Simulation summary

formula; space group; case; functional; remark; result
Y4RuCo; I422; -; r²SCAN+rVV10; -; volume per atom 23.6 A^3/atom
MgSrO2; P3_121, #152; -; HSE06; -; "theoretical lowest direct band-gap energy E_dir 4.968 eV; Voigt–Reuss–Hill shear modulus 42.73 GPa; Young's modulus E in the Hill approximation 111.4 GPa; elastic stiffness coefficient c11 159.9 GPa; elastic stiffness coefficient c12 77.47 GPa; elastic stiffness coefficient c13 57.37 GPa"
AlW3Nb4; Pmmm, #47; -; WC; -; N(E) within ~0.2 eV of E_F 0.561 states/eV per atom
SnMnSr2O6; I4/m, #87; -1.2% equibiaxial strain in (001); PET-OMat-S (machine-learned potential); -; softest optical mode frequency at q = 0 (negative if unstable) 54.72 cm⁻¹
Pb2AlNaO6; R3, #146; -; MACE-MPA-0 (machine-learned potential); -; volume per atom 12.8 A^3/atom
P2Se5; Fdd2; -; MS0; -; m_e* 0.87 m₀
PdTiSi; P6_3mc, #186; -; PET-OMat-S (machine-learned potential); -; "Voigt–Reuss–Hill shear modulus 54.27 GPa; Young's modulus E in the Hill approximation 144.5 GPa; elastic stiffness coefficient c11 257.6 GPa; elastic stiffness coefficient c12 139.9 GPa; elastic stiffness coefficient c13 109.7 GPa; elastic stiffness coefficient c33 141.1 GPa"
CoPd5; P-62m; -; SevenNet-0 (machine-learned potential); -; volume per atom 14.9 A^3/atom
GaIn3Al4; P4/mmm, #123; -; PET-OMat-S (machine-learned potential); doubtful: it relaxed to a cell whose proportions differ from the given one's by over 8%; "Voigt–Reuss–Hill shear modulus 6.18 GPa; Young's modulus E in the Hill approximation 17.84 GPa; elastic stiffness coefficient c11 62.97 GPa; elastic stiffness coefficient c12 46.90 GPa; elastic stiffness coefficient c13 45.71 GPa; elastic stiffness coefficient c33 59.24 GPa"
Ir2CuPtAl4; C222; -; TPSS; doubtful: it includes the strain energy of another functional's geometry; formation energy -0.78 eV per atom
Au3Na2KSbP; R3m, #160; -0.8% equibiaxial strain in (0001); r²SCAN; without LO-TO splitting; maximum zone-center phonon frequency (no LO-TO splitting) 328 cm⁻¹
AgAsSe; P-3m1, #164; -; LDA; doubtful: it includes the strain energy of another functional's geometry; formation energy 0.13 eV per atom
Pd3TeSe5; R3; -; SOGGA; -; formation energy -0.34 eV per atom
OsSrRb2O6; Fm-3m, #225; -; r²SCAN+D3(BJ); -; m_e* 0.87 m₀
Pb3S2Se; P-3m1, #164; -; revTPSS; doubtful; reciprocal of the direction-averaged inverse hole effective mass 0.130 m₀
Au2Ti; I4/mmm, #139; +1.6% [100] uniaxial strain; r²SCAN; -; net magnetic moment μ 0.18 μB per atom
Al4GeO8; C2/m, #12; +2% axial strain along [100] at fixed cross-section; HSE06; -; theoretical band gap 5.81 eV
LuYLi6Sb4; C2/m, #12; -; PET-OMAD-S (machine-learned potential); -; softest optical mode frequency at q = 0 (negative if unstable) 53.04 cm⁻¹
NiCoRhTi; Pmmm, #47; -; PBEsol+DMFT; -; "max. long-lived d moment (PM state) 0.611 Bohr magnetons; maximum instantaneous local moment of a d shell 1.591 Bohr magnetons; mass enhancement m*/m 1.737"
rutile VO2; P42/mnm; -; r²SCAN; -; softest optical mode frequency at q = 0 (negative if unstable) -292.4 cm⁻¹
In2Al2PAsSb2; Fmm2, #42; +2% [100] uniaxial strain; HSE06; -; volume per atom 28.2 A^3/atom
CuPt2Mo; Pmmm, #47; -; EAM (force field); -; softest optical mode frequency at q = 0 (negative if unstable) 71.39 cm⁻¹
Al3NPAs; Imm2, #44; -1% equibiaxial strain in (001); PBEsol on HSE06 bands with spin–orbit coupling; doubtful; 300 K electron mobility, perpendicular to the plane of strain 1324 cm²/(V s)
GeSi6C7; I-4m2, #119; -; GGA-PBEsol; -; "polycrystalline transverse sound velocity 7.029 km/s; Θ_D (elastic) 1051 K"